Calculated properties

1. PbZr<sub>0.5</sub>Ti<sub>0.5</sub>O<sub>3</sub>(001) thin-film capacitor (polar tetragonal P4mm phase) with Co-terminated CoAl(001) electrodes at zero bias (short circuit), 16 cation planes thick, ending in (Zr,Ti)O2 below and PbO above, ordered alloy, CsCl-type CoAl strained to fit the film, abrupt single-domain model, polarized away from the top interface: PBEsol on r²SCAN+rVV10 geometries (remark: the same calculation in HSE06 missed its lab check; sensitive to spin; a band edge is near the Fermi level in r2SCAN+rVV10, so carriers may spill into the film) electron barrier (interface that the polarization points away from) 1.28 eV, electron barrier (interface that the polarization points toward) 0.04 eV, hole barrier (interface that the polarization points away from) 1.14 eV, hole barrier (interface that the polarization points toward) 2.37 eV
2. wurtzite Al<sub>0.67</sub>Sc<sub>0.33</sub>N(0001) thin-film capacitor with its top and bottom Pt(111) electrodes shorted together, 8 cation planes thick, ordered alloy with zigzag chains of the rarer cation, fcc Pt strained to fit the film, abrupt single-domain model, with 1 N removed and 1 O added for each outermost cation at its top interface, polarized away from the top interface: RPBE on r²SCAN+rVV10 geometries (remark: the same calculation in HSE06 missed its lab check) electron barrier (interface that the polarization points away from) 1.62 eV, electron barrier (interface that the polarization points toward) 1.97 eV, hole barrier (interface that the polarization points away from) 1.42 eV, hole barrier (interface that the polarization points toward) 1.07 eV
3. (100)-oriented t-Hf<sub>0.5</sub>Zr<sub>0.5</sub>O<sub>2</sub> (P42/nmc) between two iridium (110) electrodes shorted together, 8 cation planes thick, ordered alloy, clamped to the polar phase's lattice, pseudocubic indices, fourfold axis in the plane along the polar phase's long axis, fcc Ir strained to fit the film, abrupt single-domain model: HSE06 band edges on the r²SCAN+rVV10 line-up (remark: this method missed its lab check) electron barrier (mean of both interfaces) 2.44 eV, hole barrier (mean of both interfaces) 3.55 eV
4. zero-bias junction of FE Hf<sub>0.5</sub>Zr<sub>0.5</sub>O<sub>2</sub>(001) (Pca2_1) with Ti-terminated TiN(111) on both sides, 8 cation planes thick, ordered alloy, rock-salt TiN strained to fit the film, abrupt single-domain model, polarization counted from cubic fluorite, with Sc in place of all the outermost cations and 1/2 O removed for each outermost cation at its top interface, polarized away from the top interface: r²SCAN+rVV10 (remark: the same calculation in HSE06 missed its lab check; the film became distorted at an interface) electron barrier (interface that the polarization points away from) 1.97 eV, electron barrier (interface that the polarization points toward) 0.39 eV, hole barrier (interface that the polarization points away from) 2.62 eV, hole barrier (interface that the polarization points toward) 4.20 eV